[ωB97M-V//ωB97X-D3(BJ)] the gas-phase protolysis SnCl2F2 + HF → SnClF3 + HCl (remark: this method missed its lab check on activation energies): ΔH‡ (298 K, singlet path, vs. separated reactants) = 49.7 kJ/mol
[LAK ΔSCF on r2SCAN geometries] non-crystalline In–Ga–Zn oxide with [In]:[Ga]:[Zn] = 2:1:3, O atom (neighbours Ga at 1.89 Å (which has 5 O), In at 2.15 Å (5 O), In at 2.16 Å (6 O); 2.78 Å from the defect) at interstitial H (charge -1; as H on metal; nearest metals Zn at 1.9 Å, In at 1.9 Å, Zn at 2.1 Å, Zn at 2.2 Å and In at 3.4 Å) (remark: not checked against measurements; a learned potential made the glass; usually not the lowest form at this charge; includes a lasting rearrangement of the glass; without the cell's charged background, about 0.2 eV higher per unit of positive charge): O 1s chemical shift in binding energy, referenced to the average of all O sites in the defect-free film = -0.63 eV
[G0W0@ωB97X-D3(BJ)//ωB97X-D3(BJ)] gaseous Mo(O)Me, name: methyloxomolybdenum (remark: not checked against measurements): EB of occupied level 13 (numbered from the HOMO, degenerate levels grouped) = 21.9 eV, EB of occupied level 14 (numbered from the HOMO, degenerate levels grouped) = 27.6 eV
[r²SCAN] Mg_Ga point defect close to the interface of amorphous Al2O3 on amorphous InGaZnO4, z = 0.2 Å into a-InGaZnO4 (z = 0 at interface 2), bonding neighbors: 5 O (remark: one site in one model; the glass itself may hold the carrier; involves a charge at which the stack's own anions bond to each other; the same calculation in HSE06 missed its lab check): Fermi level above the amorphous InGaZnO4 VBM at which charge states +1 and -1 have equal formation energy = 0.76 eV
[PBEsol] individual H atom on the (110) surface of Rh (remark: not checked against measurements): E_ads (vs. isolated atom, negative = bound) = -2.932 eV
[RPBE on r2SCAN geometries] silicon carbide [P63mc, hexagonal], recoil event initiated on the carbon sublattice, 4H phase, one MD run in a 192-atom cell at 0 K, primary knock-on atom at one of the nonequivalent lattice sites with 4 silicon neighbours, launched with 97.2 eV roughly 3° from [0001] and 68° from head-on with a bonded atom, its line of flight missing the silicon atom 3.1 Å ahead by 0.2 Å (remark: not checked against measurements): highest potential energy of any trajectory frame, referenced to the ideal crystal = 70.93 eV
[r2SCAN+rVV10] F- and NH-terminated amorphous Si3N4 (4.3 and 4.3 per nm², respectively), O atom (in C2H3O2; bonded to C; accepting an H bond from N) of reacted acetic acid (split into C2H3O2 (on Si) and H (on N)), surface concentration Γ = 0.86 nm⁻² (remark: one small patch, and a learned potential made the glass; the surface is metastable, as it has a lower form; other products may be lower): d_O-C = 1.23 Å, H-bond distance as acceptor, measured to the H on the donor N = 1.68 Å, height h above the top non-H atom of the adsorbate-free slab = 0.9 Å
[HSE06-D3(BJ)//r2SCAN+rVV10] hydroxylated α-Al2O3(0001) surface (15.3 bridging OH nm⁻²), reaction O-H* + Co(iPr-amd)2 → O-Co(iPr-amd)* + HiPr-amd (first ligand exchange; iPr-amd = N,N'-diisopropylacetamidinato), cell cross-section 1.37 nm² parallel to the surface (remark: r2SCAN+rVV10 missed its lab check on barriers; the path ends above the lowest product, and the step's own rise may be far lower): overall activation energy, largest rise from any state to a later one, with desorption included = 1.19 eV
[r²SCAN] m-zirconia, tantalum incorporated on the zirconium sublattice adjacent to germanium incorporated on the zirconium sublattice, q = +1: O Bader charge averaged over 2 atoms located 3.0 Å from the center of the defect = -1.29 e, Bader charge of one Zr atom 3.1 Å from the defect center = 2.68 e, Bader charge of one O atom 3.1 Å from the defect center = -1.30 e, Bader charge of one O atom 3.2 Å from the defect center = -1.33 e, O Bader charge averaged over 2 atoms located 3.8 Å from the center of the defect = -1.33 e, Bader charge of one Zr atom 4.1 Å from the defect center = 2.67 e
[LAK on r2SCAN geometries] a-GaZnO (Ga:Zn = 2:1), Zn atom (with a share of the trapped electrons; neighbours O at 1.98, 2.08 and 2.16 Å; H at 2.02 Å; nearest metal Ga at 2.60 Å; 1.64 Å from the defect) at an O vacancy with one H 2.0 Å away (charge -1; as H on metal; the missing O was bonded to 2 Ga and 2 Zn; the metals nearest to the vacant site are Ga at 1.5 Å, Zn at 1.6 Å, Ga at 2.0 Å, Zn at 2.7 Å and Zn at 2.8 Å) (remark: such values missed their lab check; a learned potential made the glass; metals trap two of the electrons): zinc-67 quadrupolar coupling C_Q = -18.4 MHz, electric-field-gradient (EFG) asymmetry η = 0.51
[r2SCAN+rVV10//rev-vdW-DF2] C2H2_ad on the CoAl(110) facet terminated by both Al and Co and already bearing Al(CH3) at a surface density of 7.7 nm⁻², 0.91 nm² of surface per periodic cell (remark: the same calculation in rev-vdW-DF2 missed its lab check on clean surfaces; the slab's lower magnetic state isn't used): adsorption energy, with more negative values meaning stronger binding = -1.89 eV, change in adsorption energy relative to the clean surface (positive = weaker binding) = 1.59 eV
[r2SCAN+rVV10 with PBEsol's Born charges and ε∞] (101)-oriented TiO2/SnO2 superlattice in the rutile structure, 1 and 3 cation planes in turn, stress-free, space group Pc, the ideal rutile cell's axes, single domain at 0 K and fixed strain (remark: this method missed its lab check; undoped rutile TiO2 comes out much too soft): smallest principal value of the zero-frequency dielectric tensor = 14.4, intermediate principal static relative permittivity = 25.4, maximum principal static relative permittivity = 32.6
[DD-PBE0 on HSE06 geometries] rutile germanium dioxide, gallium incorporated on the germanium sublattice adjacent to aluminum incorporated on the germanium sublattice, charge 0, spin 1, about Cs symmetry, nucleus: Al with 6 O at 1.84 to 2.00 Å, part of the defect, 2.0 Å from the atom with the most spin (remark: the isotropic part lacks core polarization): ²⁷Al isotropic hyperfine coupling constant = -7.34 MHz, ²⁷Al dipolar hyperfine coupling b (A∥ = a_iso + 2b) = 0.52 MHz
[LAK with a full core hole on r2SCAN geometries] amorphous In-Zn oxide (In:Zn = 1:1), O atom (neighbours Zn at 1.87 Å (which has 4 O), Zn at 1.95 Å (4 O), In at 2.03 Å (5 O)), defect-free, quenched sample 5, 1 eV broadening, energy scale calibrated to ZnO's measured peak (remark: not checked against measurements; a learned potential made the glass): O K-edge absorption cross section at the 1st of 4 peaks = 0.83 Mb, σ_peak (O K-edge, 2nd of 4 peaks) = 0.66 Mb, photoabsorption cross-section σ at the 3rd of 4 O K-edge peaks = 0.55 Mb, photoabsorption cross-section σ at O K-edge peak 4 of 4 = 0.43 Mb
[DD-PBE0 on HSE06 geometries] cubic yttrium oxide [Ia-3, cubic], hafnium incorporated on the yttrium sublattice adjacent to calcium incorporated on the yttrium sublattice, charge +1, spin 1/2, on the Y site with 6 O at a mean 2.28 Å and the Y site with 6 O at a mean 2.28 Å, about C1 symmetry, nucleus: Y with 6 O at 2.17 to 2.53 Å, 2.53 Å from the atom with the most spin: ∫(ρ↑ − ρ↓) dV over the atom's Voronoi cell = -0.001 electrons
[binary-encounter-Bethe (BEB) theory on G0W0 levels//ωB97X-D3(BJ)] gaseous Se(NMe2)2, name: bis(dimethylamido)selenium (remark: not checked against measurements): Maxwellian electron-impact ionization rate coefficient at Te = 2 eV = 9.6e-16 m³/s, Maxwellian electron-impact ionization rate coefficient at Te = 3 eV = 6.2e-15 m³/s, Maxwellian electron-impact ionization rate coefficient at Te = 5 eV = 3.4e-14 m³/s, Maxwellian electron-impact ionization rate coefficient at Te = 10 eV = 1.6e-13 m³/s
[rev-vdW-DF2] bare tetragonal SrTiO3(001), SrO-ended, ordered monolayer of the amine C6H7N (R-NH2 → RNH2*, R = phenyl), molecules packed at 3.3 per nm², 1 to a cell (remark: this kind of calculation missed its lab check): film thickness from the topmost atom of the uncoated substrate to the topmost atom of the monolayer, ignoring hydrogen = 5.0 Å
[CCSD(T)//ωB97X-D3(BJ)] gas-phase bond fission of WClBr4 yielding WBr4 + Cl (remark: not checked against measurements; some of this molecule's thresholds have a large triples correction): 0 K bond dissociation energy = 2.63 eV
[optB88-vdW//rev-vdW-DF2] the reaction CH3CHCH2* → CH3CCH2* + H* on Al-terminated NiAl(100) (remark: the same calculation in rev-vdW-DF2 missed its lab check): activation energy (Ea) relative to the adsorbed reactant state = 1.15 eV, transition-state energy relative to the gas-phase reactant = -0.62 eV
[HSE06] zircon-type ZrSiO4, nitrogen incorporated on the oxygen sublattice, charge +3, spin 1, about C1 symmetry, nucleus: O with 1 Si at 1.62 Å and 2 Zr at 2.16 to 2.27 Å, 2.53 Å from the atom with the most spin (remark: this charge is never the stable one; a lower, rearranged state exists): Np↑ − Np↓ in the atom's PAW sphere = 0.043 electrons
[ωB97M-V/SMD//B3LYP-D4] the aqueous cleavage of the Si-N bond of Si(OH)3-NHSiH3 (a cluster model of silicon nitride) by water, no further explicit waters, etchant at 1 mol/L, an alternative to the lowest path found, associative path (remark: this method missed its lab check; ωB97M-V's Si-N barriers are far below those from measured etch rates): Gibbs free energy of activation ΔG‡ at 25 °C for the greatest climb from the reactants or any previously reached minimum = 127.6 kJ/mol
[RPBE//rev-vdW-DF2] MoO2Br2(a) → MoO2Br(a) + Br(a) on the Mo(321) surface with a preadsorbed hydrogen density of 10.8 atoms/nm², 1.11 nm² of surface per periodic cell (remark: the layer rearranges into a higher form than its reference, and a lower one may exist; the clean surface's value is doubtful): change in apparent activation energy relative to the clean surface, both measured from the gas phase = 1.75 eV
[HSE06] cubic boron arsenide [F-43m, cubic], lead incorporated on the boron sublattice (remark: a further charge may be stable; this method missed its lab check): most positive stable charge = 1 e, lowest stable net charge = 0.00 e
[RPBE//r2SCAN+rVV10] α-quartz SiO2(10-10) with 7.6 vicinal silanols per nm², etch step (*O)2SiF2 + HF(g) → (*O)SiF3 + *OH (HF breaking the Si-O back bond, with a neighbouring group of the surface as the proton's relay; once the site has reacted with 1 HF), 1.31 nm² cell (remark: not checked against measurements): energy of adsorption before reaction (negative = favourable) = -0.45 eV, product energy minus the sum of the isolated reactant energies = -0.21 eV, reaction energy from separated reactants to product at the most favorable site found = -0.34 eV